Computed values

interstitial H near the interface of amorphous HfO2 on amorphous In3GaZn2O8, 0.6 Å into the amorphous HfO2 from interface 1, bonded to 1 O at charge +1, bonded to 2 Hf + 1 Zn at charge -1 by hybrid DFT (HSE06) (remark: one site in one model; a metastable level; this method missed its lab check) -> 0/-1 CTL referenced to the VBM of amorphous In₃GaZn₂O₈ 1.40 eV, (0/-1) charge transition level below the CBM of amorphous In₃GaZn₂O₈ 0.87 eV, 0/-1 CTL referenced to the VBM of amorphous HfO₂ 1.82 eV, (0/-1) charge transition level below the CBM of amorphous HfO₂ 3.74 eV
an O vacancy near the interface of amorphous Al2O3 on amorphous In3GaZn2O8, 2.6 Å into the amorphous In3GaZn2O8 from interface 1 by DFT (r2SCAN) (remark: one site in one model; one charge is only metastable; the glass itself may hold the carrier; the defect moves or rebonds away from this site; a lower structure may be missing; the same calculation in HSE06 missed its lab check) -> +2/+1 CTL referenced to the VBM of amorphous In₃GaZn₂O₈ 1.26 eV, +2/0 CTL referenced to the VBM of amorphous In₃GaZn₂O₈ 1.19 eV